DFT results

Ta17Se4S3 [Pm, monoclinic] was studied in r²SCAN, where its volume per atom equals 18.2 Å^3/atom.